We ran hybrid DFT (HSE06) on Mg3Al2Si3O12 garnet (remark: without LO-TO splitting) and found that its top zone-centre optical mode is 1075 cm^-1.

We ran CAM-B3LYP on pyrite iron disulfide (space group Pa-3) (structure from r2SCAN relaxation) and found that its calculated min. direct gap is 5.42 eV.

We ran hybrid DFT (HSE06) on CsBi4Te6 (space group C2/m) and found that its E_form is -0.41 eV atom⁻¹.

When tetragonal lead fluorobromide (space group P4/nmm) is calculated with revPBE (remark: it relaxed far from the starting structure; from a calculation that gave no moduli), the c11 is 41.3 GPa, the c12 is 12.9 GPa, the c13 is 0.3 GPa, the c33 is 0.5 GPa, the c44 is 0.1 GPa and the c66 is 14.0 GPa.

When sylvite (potassium chloride) is calculated with optB88-vdW, the E_form is -2.23 eV atom⁻¹. In experiments on it, the formation enthalpy is -436.5 kJ/mol (298 K).

We ran PBE+D3 on Magnéli phase V5O9 and found that its total magnetic moment per atom is 0.50 Bohr magnetons per atom.

When chalcopyrite lithium gallium telluride (after r2SCAN+rVV10 structural relaxation) is calculated with G₀W₀@PBE, the calculated band gap Eg is 2.74 eV. In experiments on it, the band gap is 2.31 eV (chalcopyrite).

When zinc-blende CuCl (space group F-43m) is calculated with optB88-vdW, the incompressibility is 52 GPa. Measurements on it find a bulk modulus of 39.33 GPa (zincblende, single crystal, adiabatic, ultrasonic pulse).